Simulation summary

Crystal, System, Functional, Remark, Energy relative to the wurtzite phase [meV per formula unit]
"Zn-doped layered hexagonal BeO (25% of cation sites, layers held flat)", "stress-free, one quasi-random Be36Zn12O48 cell", PBEsol, not checked against measurements, 262.0
zinc blende ZnO with Ce on 2.08% of the cation sites and compensating vacancies on 2.08% of the cation sites, "stress-free, one quasi-random Zn46CeO48 cell", PBEsol, not checked against measurements, 14.5
layered hexagonal (held flat) GaN with Li on 8.33% of the cation sites and Si on 16.7% of the cation sites, "stress-free, one quasi-random Ga36Si8Li4N48 cell", HSE06 on r2SCAN+rVV10 geometries, not checked against measurements, 479.1
zinc blende AlN with Sr on 8.33% of the cation sites and Si on 8.33% of the cation sites, "stress-free, one quasi-random Al40Sr4Si4N48 cell", r²SCAN, not checked against measurements, 27.1
"(Sr, Ti) co-doped layered hexagonal AlN with 25% Sr and 25% Ti on the cation sites, layers held flat", "stress-free, one quasi-random Al24Sr12Ti12N48 cell", r²SCAN, not checked against measurements, 266.4
zinc blende AlN co-doped with 25% Ca and 25% Ge on the cation sites, "stress-free, one quasi-random Al24Ca12Ge12N48 cell", r2SCAN+rVV10, not checked against measurements, 100.5
zinc blende Zn0.67Mg0.33O with In on 8.33% of the cation sites and compensating vacancies on 4.17% of the cation sites, "stress-free, one quasi-random Zn26Mg16In4O48 cell", HSE06 on r2SCAN+rVV10 geometries, not checked against measurements, 47.2
ZnO in the NaCl (B1) structure containing 16.7% sodium and 16.7% gallium on the metal sites, "stress-free, one quasi-random Zn32Na8Ga8O48 cell", HSE06 on r2SCAN+rVV10 geometries, the same calculation in r2SCAN+rVV10 missed its lab check, 126.6
GaN in the NaCl (B1) structure containing 6.25% magnesium and 2.08% tungsten on the metal sites, "stress-free, one quasi-random Ga44Mg3WN48 cell", HSE06 on r2SCAN+rVV10 geometries, the same calculation in r2SCAN+rVV10 missed its lab check, 821.7
flat-constrained layered hexagonal GaN with 4.17% As substitution on the anion sublattice, "stress-free, Ga48N46As2 cell", r2SCAN+rVV10, not checked against measurements, 515.8
AlN in the NaCl (B1) structure containing 8.33% strontium and 8.33% tin on the metal sites, "stress-free, one quasi-random Al40Sr4Sn4N48 cell", r²SCAN, the same calculation in r2SCAN+rVV10 missed its lab check, 476.0
zinc blende Al0.75Sc0.25N co-doped with 2.08% Mg and 2.08% Si on the cation sites, "stress-free, one quasi-random Al34Sc12SiMgN48 cell", PBEsol, not checked against measurements, 95.6
zinc-blende GaN doped with 18.8% Mg on the cation sublattice and compensated by 6.25% vacancies on the N sublattice, "stress-free, one quasi-random Ga39Mg9N45 cell", r2SCAN+rVV10, not checked against measurements, 39.9
sphalerite-type GaN with Nd occupying 25% of the cation sublattice, "stress-free, one quasi-random Ga36Nd12N48 cell", PBEsol, not checked against measurements, 69.1
layered hexagonal (held flat) GaN with Sr on 8.33% of the cation sites and Ge on 8.33% of the cation sites, "stress-free, one quasi-random Ga40Sr4Ge4N48 cell", LDA, not checked against measurements, 437.6
flat-constrained layered hexagonal AlN with 8.33% As substitution on the anion sublattice, "stress-free, Al48N44As4 cell", HSE06 on r2SCAN+rVV10 geometries, not checked against measurements, 341.5